{"formula": "antipolar orthorhombic (Pbca) Hf0.5Zr0.5O2 with Ni on 9.38% of the cation sites and compensating vacancies on 4.69% of the O sites", "case": "stress-free, one quasi-random Zr15Hf14Ni3O61 cell", "xc": "r2SCAN+rVV10", "remark": "an electronic state is unsure", "effective CN of Ni": 5.1, "average first-shell bond length of Ni [Å]": 2.050, "effective CN of Hf": 6.6, "average first-shell bond length of Hf [Å]": 2.120, "effective CN of Zr": 6.6, "average first-shell bond length of Zr [Å]": 2.142}
{"formula": "bare Mo(110)", "case": "reaction HfCl4 → HfCl3* + Cl* at a full inhibitor layer of (dimethylamino)trimethylsilane (bound by SiMe3(NMe2) → SiC5H14N* + ½ H2; 2.0 per nm²), less one molecule per cell,, 1.54 nm² cell, gas at 10 Pa", "xc": "transition-state theory on r2SCAN+rVV10", "remark": "not checked against measurements; with estimated vibrations", "Arrhenius E_a of the reaction from the adsorbed state at 250 °C [eV]": 0.16, "log10(ν / s⁻¹) of the reaction out of the adsorbed state at 250 °C": 13.1, "log10[k(250 °C)/s⁻¹] for the adsorbed precursor state reacting": 11.6, "log10 of the reverse rate constant in s⁻¹ at 250 °C": 11.7, "lg(r_f / s⁻¹) per site, reverse reaction excluded, T = 250 °C": 4.1}
{"formula": "low-density amorphous InGaZnO4 (5.24 g/cm³)", "case": "O atom (bonded to 1 In, 1 Ga and 1 Zn at 1.85 to 2.14 Å), quenched sample no. 1, free of defects", "xc": "LAK on r2SCAN geometries", "remark": "such values missed their lab check; a learned potential made the glass", "nuclear quadrupole coupling constant C_Q of ¹⁷O [MHz]": 3.47}
{"formula": "amorphous SiO2 surface with 4.1 fluorine atoms per square nanometer", "case": "etch step (*O)SiF3 + HF(g) + NH3(g) → *OH + NH3(g) + SiF4(g) (HF breaking the last Si-O back bond, with NH3 as the proton's relay; once the site has reacted with 1 HF), initial d(Si-F) = 1.56, 1.57, 1.57 Å and d(Si-O) = 1.61 Å at the reacting Si, 1.61 Å bond broken, cell area 1.45 nm²", "xc": "r2SCAN+rVV10", "remark": "one patch of a glass that a learned potential made; one site of one small amorphous model; the saddle covers only a later part of the step; the surface is metastable, as it has a lower form; so low a frequency is only rough", "lower-bound value of the transition structure's imaginary frequency [1/cm]": 105}
{"formula": "dissociation of RuHF into RuH and F in the gas phase", "xc": "r2SCAN-D4//ωB97X-D3(BJ)", "remark": "not checked against measurements; a ground state's spin is unsure", "bond dissociation energy at 0 K [eV]": 4.54}
{"formula": "Fe", "sg": "Im-3m", "case": "tensile axis ∥ [111], all other σ_ij = 0", "xc": "DFT (PBEsol)", "remark": "past the first instability in PBEsol", "lateral strain ε_lat parallel to [1-10] at 25% axial extension [%]": -4.9, "lateral strain ε_lat parallel to [1-10] at 27.5% axial extension [%]": -5.3, "lateral strain ε_lat parallel to [1-10] at 30% axial extension [%]": -5.7, "lateral strain ε_lat parallel to [1-10] at 32.5% axial extension [%]": -6.2, "lateral strain ε_lat parallel to [1-10] at 35% axial extension [%]": -6.6}
{"formula": "NiSi", "sg": "Pnma", "case": "interstitial F, another low site, F next to 1 Si and 3 Ni, 1.02 Å from the nearest ideal Si site", "xc": "r2SCAN meta-GGA", "lowest of the three local vibrational mode energies of F (host atoms fixed) [meV]": 27, "F vibrational energy ħω (middle of three modes, frozen host lattice) [meV]": 43, "highest vibrational mode energy ħω of F (host atoms fixed) [meV]": 63}
{"formula": "amorphous In-Ga-Zn oxide (In:Ga:Zn = 5:1:6)", "case": "O atom (bonded to 4 In; 3.17 Å from the defect) at an O vacancy holding one H (charge +1; as H on metal; the missing O was bonded to 4 In; nearest metals In at 1.9 Å, In at 2.3 Å, In at 2.3 Å, In at 2.4 Å and In at 3.8 Å)", "xc": "LAK on r2SCAN geometries", "remark": "such values missed their lab check; a learned potential made the glass; the sign means little, as η is near 1", "nuclear quadrupole coupling constant C_Q of ¹⁷O [MHz]": -1.39}